Calculated properties

compound; space group; method; volume [Å³/atom]
trigonal TiV3C2; P3m1; mBEEF; 11.1